First-principles data

yttrium scandium zirconium antimonide Y2ScZrSb4 (P2/m, #10); r²SCAN+rVV10; average Bader volume per Y atom: 16.6 Å3; average Bader volume per Sc atom: 12.3 Å3; average Bader volume per Zr atom: 16.4 Å3; average Bader volume per Sb atom: 38.5 Å3